## BN (space group P-6m2), nanosheet, 4 layers
rev-vdW-DF2 results
cleavage energy Ecl: 0.39 J/m2